[HSE06+D3(BJ) + transition-state theory with a kT/h prefactor] an O vacancy near the interface of amorphous HfO2 on monolayer MoS2, 6.1 Å into the amorphous HfO2 from interface 1, total charge +1, reaction: H in the O vacancy → the vacancy + H on a nearby anion (remark: one path at one site in one model; not checked against measurements): log10(kf/s⁻¹) with zero-point energy correction at 125 °C = -22.2, log10(kf/s⁻¹) with zero-point energy correction at 400 °C = -7.6, log10(k_rev/s⁻¹) with zero-point energy correction at 125 °C = 10.9, log10(k_rev/s⁻¹) with zero-point energy correction at 400 °C = 12.0
[transition-state theory on optB88-vdW//r2SCAN+rVV10 (no better than guessing on published processes)] Ru(0001) (bare) against a-Si₃N₄ terminated by NH₂ at 4.3 per nm² and NH at 4.3 per nm², initial uptake of bis(ethylcyclopentadienyl)ruthenium after the inhibitor trimethoxy(propyl)silane (100 Pa; a full layer wherever it stays), partial pressure of the precursor: 10 Pa (remark: r2SCAN+rVV10 missed its lab check on sticking probabilities; first steps on ideal surfaces, not a film's selectivity; one patch of a glass that a learned potential made; the slab has a lower form; this approach missed its lab check on selectivity; uptake on Ru(0001) is rough; uptake on Si3N4 is rough): lg of the substrate-to-substrate uptake rate ratio, Ru(0001) divided by Si₃N₄, T = 150 °C = 3.1, lg of the substrate-to-substrate uptake rate ratio, Ru(0001) divided by Si₃N₄, T = 250 °C = 2.4, lg of the substrate-to-substrate uptake rate ratio, Ru(0001) divided by Si₃N₄, T = 350 °C = 2.0
[HSE06] α-quartz SiO₂, substitutional gold on the silicon site (AuSi), charge 0, spin 1/2, about C1 symmetry, nucleus: O with 1 Si at 1.65 Å and 1 Au at 1.88 Å, with the most spin: ¹⁷O isotropic hyperfine coupling constant = -13.3 MHz, axial component of the ¹⁷O hyperfine tensor, (A∥ − A_iso)/2 = -58.4 MHz, N↑ − N↓ in the atom's Voronoi cell = 0.330 electrons, s-orbital spin population in the atom's PAW sphere = 0.004 electrons, atomic p spin population ρp (PAW sphere) = 0.283 electrons
[ωB97M-V//ωB97X-D3(BJ)] exit-channel complex of the gas-phase MoO₂F₂ + H → MoO₂F + HF abstraction, in the doublet electronic state (remark: not checked against measurements): relative enthalpy at 298 K (vs. separated reactants) = -72.3 kJ mol⁻¹
[a collision-limit estimate on ωB97M-V//PBE0-D3(BJ)] gas-phase reaction Al(acac)3 → Al(acac)2 + acac, acac: acetylacetonato (remark: not checked against measurements; the program warned about an electronic state): log10 of an upper bound on the high-pressure rate constant in s⁻¹ at 200 °C = -30.6, log10 of an upper bound on the high-pressure rate constant in s⁻¹ at 300 °C = -21.5, log10 of an upper bound on the high-pressure rate constant in s⁻¹ at 400 °C = -15.1
[LDA] anatase-type TiO₂ with Ti-site co-doping by 2 Sc and 1 Mo per 16 formula units, most stable of the configurations tested, unstressed P4̄m2 structure, axes as in ideal anatase with a ≤ b, single-domain constant-strain values at 0 K (remark: the same calculation in r2SCAN+rVV10 missed its lab check; functionals disagree over twofold along one direction; the soft mode is very sensitive to the pseudopotentials): avg. static dielectric constant κ = 48.8, static relative permittivity along the a axis = 61.3, zero-frequency dielectric constant for E ∥ b = 61.3, static dielectric tensor component εcc = 23.8
[r2SCAN ΔSCF] α-Al2O3 [R-3c], C on O's site next to Ge on Al's site, charge -1, atom: C with 1 Ge at 1.78 Å and 3 Al at 1.86 to 1.93 Å, part of the defect (remark: such values missed their lab check; less sure, as charge may have moved towards the hole): C 1s BE shift referenced to the carbon-on-aluminum defect with charge +1 = -12.48 eV, C 1s XPS shift due to final-state effects (referenced to carbon substituting for aluminum in the +1 charge state) = -0.78 eV
[r2SCAN+rVV10] AlMe adsorbed on bare Cu(111), coverage 1.14 per nm², intact: shortest bond from adsorbate Al to surface Cu = 2.40 Å, maximum adsorption-induced Al–C bond length change = -0.041 Å, maximum adsorption-induced C–H bond length change = -0.004 Å
[HSE06] O vacancy with added NH near the interface of amorphous HfO₂ on amorphous In₂O₃, a-HfO₂ side of interface 1, d = 0.0 Å (remark: one site in one model; a lower structure may be missing; the passivant doesn't stay bonded at the defect; its depth differs with its charge; not checked against measurements): NH binding energy (positive = bound) vs. the free radical, charge state +2 before and after = 1.83 eV
[ωB97X-D3(BJ)] TS of the silylation Zn(CH₃)₂(g) + Si₂H₆(g) → Zn(SiH₃)(CH₃)(g) + SiH₃CH₃(g), singlet PES: distance between the Si and C atoms of the bond being made = 2.31 Å, Mayer bond order of the forming Si-C bond = 0.48
[r2SCAN+rVV10] AlMe2Cl adsorbed on hydroxylated MgO(111), with 13.1 bridging OH per nm², molecularly adsorbed at 1.09 per nm²: total Bader charge summed over the adsorbate atoms, net of nuclear charge = 0.02 e, ΔE_vac on adsorption = 2.21 eV
[ωB97X-D3(BJ)] gaseous Si(NMe2)3(OEt)⁺, doublet, cation of: tris(dimethylamino)(ethoxy)silane: q_Hirshfeld(Si) = 0.52 e, lowest Hirshfeld charge on a single dimethylamido ligand = 0.02 e, most positive Hirshfeld partial charge on a single N(CH3)2 ligand = 0.32 e, net charge on the OC2H5 ligand from Hirshfeld population analysis = -0.04 e, Hirshfeld ρs(Si) = 0.01, lowest Hirshfeld spin population (Nα − Nβ) of one dimethylamido ligand = 0.00